[r2SCAN+U+rVV10] tetragonal CrSrHO2 in #123: volume = 11 Å³/atom
[PBEsol, harmonic] TbZrNiSb4 in Pmm2, element: Ni: lowest optical phonon at Γ (negative if imaginary) by PBEsol = 61 cm⁻¹, highest phonon at Γ without the LO shift by PBEsol = 271 cm⁻¹, lowest phonon among the waves that double the cell (negative if imaginary) by PBEsol = 36 cm⁻¹, most imaginary phonon (negative, or 0 if there is none) by PBEsol = 0 cm⁻¹, top of the phonon spectrum by PBEsol = 271 cm⁻¹, mean phonon frequency by PBEsol = 129 cm⁻¹
[r2SCAN+rVV10] tetragonal ZnAuPdLi in #139: volume = 14 Å³/atom
[r2SCAN meta-GGA] colquiriite-type LiCaVF6 in P-31c, element: Li: mean binding energy of the Li = 3.83 eV per atom, mean voltage for removing all the Li = 3.83 V, swelling with the Li, against the emptied crystal = -1.4 %, energy above rivals with all the Li removed = -5 meV per atom, specific energy as a cathode for Li = 485 Wh/kg